With DFT (PBEsol), we obtain for anti-site disordering in Ru₂Al₃ (No. 139) (long-range order parameter S = 0.75 (S = 1 fully ordered, S = 0 fully random), ferromagnetic starting moments) (remark: relaxed without spin) a typical distance from Ru to the nearest Ru of 2.76 Å, a typical distance from Ru to the nearest Al of 2.49 Å and a typical distance from Al to the nearest Al of 2.66 Å.
Calculations on Ru randomly substituted for Ni in nickel monoaluminide (No. 221) (defect-to-lattice-site ratio 6.1:100, corresponding to 12% of the nickel positions) with DFT (PBEsol) yield a typical distance from Ru to the nearest Ru of 3.69 Å, a typical distance from Ru to the nearest Ni of 2.85 Å, a typical distance from Ru to the nearest Al of 2.50 Å, a typical distance from Ni to the nearest Ni of 2.84 Å, a typical distance from Ni to the nearest Al of 2.46 Å and a typical distance from Al to the nearest Al of 2.83 Å.